First-principles data

| Formula | Symmetry | System | Method | Remark | Result |
|---|---|---|---|---|---|
| Ta3W2Co | P4/mmm | - | PBEsol | - | lowest optical phonon at the zone centre (negative if imaginary) 68.64 cm⁻¹ |
| Pb4Zn2Se5Te | P-3m1 | - | r2SCAN | - | density of states within about 0.4 eV of the Fermi level 0.041 states/eV per atom |
| Ba2Rh2Si3Ge3 | C2 | under uniaxial strain of -2.25% in the [001] direction | r2SCAN | - | lattice constant a 6.284 Å; lattice constant b 10.47 Å; lattice constant c 6.124 Å; density 6.453 g/cm³; mean distance to the nearest neighbour 2.618 Å; shortest distance from Si to its first shell of neighbours 2.385 Å |
| Ba2Bi2O7 | Imma | - | SevenNet-l3i5 (machine-learned potential) | - | shear modulus (Hill average) 47.63 GPa; Young's modulus (Hill average) 120.9 GPa; Poisson's ratio (Hill average) 0.269; longitudinal speed of sound in a polycrystal 4.625 km/s; transverse speed of sound in a polycrystal 2.601 km/s; elastic Debye temperature 333.4 K |
| Nb3CrC4 | Pm-3m | - | r2SCAN | without LO-TO splitting | top optical phonon 610 cm-1 |
| NaLiCa2AsP | Pmm2 | 1:1 superlattice | PET-OMat-S (machine-learned potential) | - | elastic Debye temperature 312.2 K |
| TaWGe2 | Pm | - | HSE06 | - | energy of formation 0.2 eV/atom |
| Pb2Mg2S3Se | R-3m | - | mBEEF | - | hole mass (harmonic mean over directions) 0.325 m_e |
| HgZn5Te6 | C222 | - | PBEsol | - | mean electron mass 0.06 m_e |
| CdZn2SeTe2 | P3m1 | - | Stillinger-Weber (force field) | without LO-TO splitting | top optical phonon 301 cm-1 |
| BaMn2P2O | P4/mmm | - | PBEsol | - | longitudinal speed of sound in a polycrystal 4.917 km/s; transverse speed of sound in a polycrystal 2.927 km/s; elastic Debye temperature 382.6 K |
| ZrWTiN2 | Cc | - | vdW-DF-cx | doubtful: it includes the strain energy of another functional's geometry | energy of formation -1.4 eV/atom |